DFT results

Q: What does DFT-PBEsol give for Ga₆Ni₂Co₃Rh (#139) (+1.5% biaxial strain in the (110) plane)?
A: The theoretical bandgap is 0.00 eV.

Task: estimate the DFT-PBEsol result for Ga₃Ag₅ (#12).
Answer: DOS within ~0.2 eV of EF 0.270 states/eV per atom